DFT results

Cu3O4Sr in Cmmm, No. 65, temp. 300 K / r2SCAN meta-GGA / median v_g of heat-carrying phonons along the direction of lowest κ: 1.9 km s⁻¹ / median lifetime of heat-carrying phonons along the direction of lowest thermal conductivity: 9.1 ps
K3S6ScY2 in C2/m, No. 12 / r²SCAN+rVV10 / rms vibrational amplitude of potassium along a single axis at T = 298 K: 0.118 Å / rms vibrational amplitude of yttrium along a single axis at T = 298 K: 0.085 Å / rms vibrational amplitude of scandium along a single axis at T = 298 K: 0.088 Å / rms vibrational amplitude of sulfur along a single axis at T = 298 K: 0.090 Å